Simulation summary

We ran r²SCAN on Fe6Si2B [P-62m] and found that its formation energy is -0.27 eV/atom. We ran r2SCAN+rVV10 on ordered Sn₀.₂₅Si₀.₇₅Te [R3m, No. 160] and found that its phononic thermal conductivity κph parallel to the crystallographic a axis at 300 K from the BTE at the r2SCAN level is 2.42 W/(m K), its lattice thermal cond. κ_latt ∥ b (T = 300 K, r2SCAN, Boltzmann eq.) is 2.42 W/(m K), its c-axis phonon thermal conductivity κph at T = 300 K (Boltzmann transport equation, r²SCAN meta-GGA) is 2.08 W/(m K), its thermal-conductivity-weighted median phonon mean free path at 300 K from r2SCAN BTE calculations is 13.2 nm, its isotopically pure average lattice thermal conductivity at 300 K (r2SCAN, BTE) is 2.33 W/(m K) and its four-phonon contribution to the total scattering rate of heat-carrying phonons at 300 K (BTE, r2SCAN) is 9.7 %. We ran PBEsol, with HSE06's band energies on Ag₂Ba₃S₄ [C2/m, No. 12] and found that its hole transport lifetime τtr is 5 fs, its hole mobility μh along the most favorable axis, calculated with full matrix elements is 16 cm²/Vs, its magnitude of the thermoelectric power α for hole doping of 10¹⁸ cm⁻³ within that model is 520 uV/K, its hole DOS effective mass from the HSE06 band structure is 2.12 m_0, its electron weighted mobility μw (mobility × DOS mass^(3/2)) is 14 cm²/Vs and its hole mobility weighted by the density-of-states effective mass to the power 3/2 is 23 cm²/Vs. When Mo₂Hg₂O₇ [P1̄, No. 2] is calculated with r²SCAN, the bulk modulus B is 45 GPa.